Within hybrid DFT (HSE06), Ni15RhSi8O32 (P-1) is found to have a calculated density of 5.44 g/cm3.
A15 triniobium aluminide was studied in DFT (r2SCAN), where its calculated density equals 7.29 g/cm3, its E_coh equals 5.95 eV per atom and its Fermi-level density of states equals 1.647 per eV per atom. Measurements on it find a density of 7.272 g/cm³ (X-ray).
Within r²SCAN+rVV10, Bi2O2(SO4) (Pnma) is found to have a calculated density of 7.90 g/cm3, a signed distance to the hull of all other phases (positive above) of 37 meV per atom and an E_coh of 4.32 eV per atom.
Within r²SCAN+rVV10, stannite Cu2ZnSiTe4 (I-42m) is found to have a calculated density of 5.79 g/cm3, a signed distance to the hull of all other phases (positive above) of 11 meV per atom and an E_coh of 3.29 eV per atom. Experiment gives Cu2ZnSiTe4 (I-42m) a density of 5.77 g/cm³ (stannite, 300 K, X-ray).
PbBi3S6 (Cmc21) was studied in r²SCAN+rVV10, where its calculated density equals 6.64 g/cm3, its signed distance to the hull of all other phases (positive above) equals 139 meV per atom, its E_coh equals 3.26 eV per atom and its Fermi-level density of states equals 0.16 per eV per atom.
Ag2CdSnTe2Se2 (Fmm2) was studied in DFT (r2SCAN), where its calculated density equals 5.78 g/cm3, its signed distance to the hull of all other phases (positive above) equals 22 meV per atom, its E_coh equals 2.79 eV per atom and its Fermi-level density of states equals 0.00 per eV per atom.
YMgGa (P-62m) was studied in r²SCAN+rVV10, where its calculated density equals 4.54 g/cm3, its signed distance to the hull of all other phases (positive above) equals -50 meV per atom, its E_coh equals 3.65 eV per atom and its Fermi-level density of states equals 0.11 per eV per atom.
Within DFT (r2SCAN), Nb5Pd (Cmmm) is found to have a calculated density of 9.07 g/cm3, a signed distance to the hull of all other phases (positive above) of 35 meV per atom, an E_coh of 6.14 eV per atom and a Fermi-level density of states of 0.79 per eV per atom.
monoclinic silver(I) carbonate was studied in r²SCAN+rVV10, where its calculated density equals 6.32 g/cm3, its signed distance to the hull of all other phases (positive above) equals -85 meV per atom and its E_coh equals 4.64 eV per atom. When Ag2CO3 (P21/m) is measured, the density is 6.077 g/cm³ (given as specific gravity).
BaAu5 (P6/mmm) was studied in DFT (r2SCAN), where its calculated density equals 13.94 g/cm3, its signed distance to the hull of all other phases (positive above) equals -38 meV per atom, its E_coh equals 3.65 eV per atom and its Fermi-level density of states equals 0.48 per eV per atom.
Within DFT (r2SCAN), Ba3Al2Si2 (Immm) is found to have a calculated density of 3.91 g/cm3, a signed distance to the hull of all other phases (positive above) of -21 meV per atom, an E_coh of 3.69 eV per atom and a Fermi-level density of states of 0.39 per eV per atom.
Within DFT (r2SCAN), Fe2Be3B (R-3m) is found to have a calculated density of 5.12 g/cm3, a signed distance to the hull of all other phases (positive above) of 13 meV per atom, an E_coh of 4.72 eV per atom and a Fermi-level density of states of 0.27 per eV per atom.